r2SCAN meta-GGA predicts that Sr2Rh4ZnAs3 (P-4m2) has an unscreened intraband plasma energy of 3.58 eV, a minimum Drude plasma frequency over polarization directions of 3.41 eV, a lowest-energy plasmon of 14.36 eV, a −Re(ε)/Im(ε) at a wavelength of 633 nm of 0.03, an opaque-surface solar absorptance α_sol of 44 % and a light transmittance τ_v of a 10 nm layer of 29 %. r2SCAN meta-GGA gives strontium platinum germanide (Sr2Pt3Ge) (R-3m) an unscreened intraband plasma energy of 5.29 eV, a minimum Drude plasma frequency over polarization directions of 4.30 eV, a lowest-energy plasmon of 12.67 eV, a −Re(ε)/Im(ε) at a wavelength of 633 nm of 0.61, an opaque-surface solar absorptance α_sol of 34 % and a light transmittance τ_v of a 10 nm layer of 35 %. r2SCAN meta-GGA predicts that lanthanum magnesium rhodium antimonide (La2MgRh3Sb4) (P-4m2) has an unscreened intraband plasma energy of 3.68 eV, a minimum Drude plasma frequency over polarization directions of 2.41 eV, a lowest-energy plasmon of 14.84 eV, an opaque-surface solar absorptance α_sol of 50 %, a light transmittance τ_v of a 10 nm layer of 33 % and a width of the hyperbolic region of 0.00 eV. r2SCAN meta-GGA predicts that intermetallic ScRh7 (Fm-3m) has an unscreened intraband plasma energy of 6.98 eV, a lowest-energy plasmon of 9.65 eV, a −Re(ε)/Im(ε) at a wavelength of 633 nm of 1.2, an opaque-surface solar absorptance α_sol of 20 %, a light transmittance τ_v of a 10 nm layer of 16 % and a mean imaginary dielectric constant ε₂ due to interband transitions at wavelengths of 800 to 2500 nm of 84. r2SCAN meta-GGA gives intermetallic BaCuAl2 (R3m) an unscreened intraband plasma energy of 4.03 eV, a minimum Drude plasma frequency over polarization directions of 2.78 eV, a lowest-energy plasmon of 10.53 eV, an opaque-surface solar absorptance α_sol of 47 %, a light transmittance τ_v of a 10 nm layer of 31 % and a width of the hyperbolic region of 0.00 eV. r2SCAN meta-GGA gives calcium silver rhodium oxide (CaAg3Rh4O12) (Im-3) an unscreened intraband plasma energy of 1.12 eV, an opaque-surface solar absorptance α_sol of 63 %, a light transmittance τ_v of a 10 nm layer of 43 % and a mean imaginary dielectric constant ε₂ due to interband transitions at wavelengths of 800 to 2500 nm of 12. r2SCAN meta-GGA gives zirconium chromium silicide (ZrCrSi) (P4/nmm) an unscreened intraband plasma energy of 3.31 eV, a minimum Drude plasma frequency over polarization directions of 1.94 eV, a lowest-energy plasmon of 17.54 eV, an opaque-surface solar absorptance α_sol of 47 %, a light transmittance τ_v of a 10 nm layer of 24 % and a width of the hyperbolic region of 0.00 eV. r2SCAN meta-GGA predicts that intermetallic HfNi4Al8 (I4/mmm) has an unscreened intraband plasma energy of 4.17 eV, a lowest-energy plasmon of 18.34 eV, a −Re(ε)/Im(ε) at a wavelength of 633 nm of 0.10, an opaque-surface solar absorptance α_sol of 40 %, a light transmittance τ_v of a 10 nm layer of 25 % and a width of the hyperbolic region of 0.00 eV.